{"compound": "LaPdAuGe₂", "system": "(100) film, approximately 9 Å thick, indexed in the unit cell of the ordered structure", "method": "PBEsol", "vacuum work function [eV]": 4.10}
{"compound": "SnZrCl6", "space_group": "R-3", "system": "Al substituting for Sn, 1 in 4", "method": "BEEF-vdW", "remark": "doubtful", "substitution energy [eV]": -0.06}
{"compound": "Y₂RhSi₂(100) slab", "space_group": "P4/mbm", "system": "film thickness 13.0 Å", "method": "r2SCAN", "DOS near EF (about ±0.2 eV) [states/eV per atom]": 0.628}
{"compound": "Y4Zn3Al", "space_group": "R-3m", "system": "(10-10) surface, 4.3 Å film", "method": "LDA", "DOS near EF (about ±0.2 eV) [states/eV per atom]": 1.094}